DFT results

[r2SCAN meta-GGA] Cu3Au8 (C2/m, No. 12): electrons per atom (filled shells, Cu 3d) = 9.8, band centre from the Fermi level (filled shells, Cu 3d) = -2.36 eV, electrons per atom (filled shells, Au 5d) = 9.8, band centre from the Fermi level (filled shells, Au 5d) = -4.53 eV
[r²SCAN + SOC] Zr3WN6 (Cmc21, No. 36): r2SCAN gap with the coupling = 1.97 eV